{"formula": "Si(001)-2×1 with adsorbed H on all spectator sites", "case": "band of the bend of SiH bonded to two Si (the higher in wavenumber of 2 such; one mode per cell) at the reacting site after the step Cl* + H* → HCl(g) (with both atoms from the first of two neighbouring top atoms that aren't dimerised (SiH-Cl and SiH-H); each site atom also has an outer H), cell area 2.4 nm²", "xc": "r2SCAN+rVV10", "remark": "not checked against measurements; this method's intensities are noisy on Si and Ge, and weak ones by twofold or more; the product may have lower forms", "infrared intensity (per cell, field normal to the surface) [km/mol]": 0.0}